DFT results

ThAuSn (Imm2, No. 44) by PBEsol => resistivity at 300 K of a square wire 8 nm wide 103.4 μΩ cm
CeCoSi2 (Cmcm, No. 63) by PBEsol => resistivity at 300 K of a square wire 8 nm wide 33.7 μΩ cm
Pd5CdP (P4/mmm, No. 123) by PBEsol => resistivity at 300 K of a square wire 8 nm wide 21.2 μΩ cm
Zr6RuSb2 (P-62m, No. 189) by PBEsol => resistivity at 300 K of a square wire 8 nm wide 62.2 μΩ cm
NaGaAl (P4/nmm) by PBEsol => resistivity at 300 K of a square wire 8 nm wide 24.2 μΩ cm
TaRe2Al (Fm-3m, No. 225) by PBEsol => resistivity at 300 K of a square wire 8 nm wide 19.7 μΩ cm
Ca2YbTl2H2 (I4/mmm) by PBEsol => resistivity at 300 K of a square wire 8 nm wide 20.5 μΩ cm
Ba2Au3Zn (P-6m2, No. 187) by PBEsol => resistivity at 300 K of a square wire 8 nm wide 55.2 μΩ cm
Sr2RhH4 (I4/mmm, No. 139) by PBEsol => resistivity at 300 K of a square wire 8 nm wide 30.9 μΩ cm
LaMgSn (I4/mmm, No. 139) by PBEsol => resistivity at 300 K of a square wire 8 nm wide 83.2 μΩ cm
K2Cd2SnP (P4/nmm, No. 129) by PBEsol => resistivity at 300 K of a square wire 8 nm wide 43.5 μΩ cm
rock-salt ScSe (Fm-3m, No. 225) by PBEsol => resistivity at 300 K of a square wire 8 nm wide 49.7 μΩ cm